DFT results

reaction Ru(acac)3* → Ru(acac)2* + acac* on Ru(10-15) precovered with 4.1 CH3 per nm², 1.69 nm² cell, acac: acetylacetonate; r²SCAN+rVV10//rev-vdW-DF2 (remark: the same calculation in rev-vdW-DF2 missed its lab check on clean surfaces' barriers; any barrier to entering the layer is left out); ETS − E(gas-phase reactant): -3.66 eV
single-layer NbOI2-type TaOFCl in which Cl and F occupy alternate bridge sites and each short metal pair straddles a bridging Cl, in a form with the metals paired across the other halogen, from a polar start, on its own relaxed lattice; r²SCAN (remark: not checked against measurements; it has no polar well); total energy with respect to the polar structure: 760.52 meV per 8-atom cell
reaction of SiH2IOH with H2O to form SiH2(OH)2 and HI in the gas phase; ωB97X-D3(BJ); entropy of reaction at 298 K and 1 bar: -14.7 J/(mol K); zero-point energy correction to the reaction enthalpy: -6.4 kJ/mol
wurtzite AlN (P63mc), Sc on Al's site next to Y on Al's site, charge -1, spin 1/2, about C1 symmetry, nucleus: Sc with 4 N at 2.04 to 2.11 Å, part of the defect and with the most spin; r²SCAN on HSE06 geometries; spin density integrated over the atom's Voronoi cell: 0.333 electrons